Within MACE-MPA-0 (machine-learned potential), Mg4 O9 Ta2 (space group P-3c1) (ordered P-3c1 structure with 17% unlike-atom pairs) is found to have an energy relative to the P-3c1 ordering with 50% unlike pairs of 181.8 meV atom⁻¹.